Calculations on ZnEt2 adsorbed on fluorinated monoclinic ZrO2(001), with 7.5 bridging F per nm² (coverage 0.93 per nm², intact) with r2SCAN+rVV10 yield a shortest bond length between an C atom of the adsorbate and an Zr atom of the surface of 2.72 angstrom, a shortest bond length between an Zn atom of the adsorbate and an O atom of the surface of 2.08 angstrom and a largest adsorption-induced change in Zn-C bond length of 0.084 angstrom.